Computed values

Formula & Symmetry & Case & Functional & Result \\
\hline
tetragonal AlNaSiS4 & #82 & - & HSE06 & calculated energy gap 4.87 eV \\
monoclinic KI2O5F & #8 & - & r2SCAN+rVV10 & magnetization M 0.00 μB per atom \\
orthorhombic Na2SeO4 & #70 & temperature: 300 & Boltzmann equation in r2SCAN & average lattice thermal conductivity at 300 K from the Boltzmann transport equation with r2SCAN 1.74 W/(m K) \\
monoclinic BiAsO4 & #11 & - & r2SCAN+D4 & lowest zone-centre optical mode frequency 45 1/cm; top of the phonon spectrum at Γ with the LO–TO correction applied 923 1/cm; smallest principal static dielectric constant 8.48 \\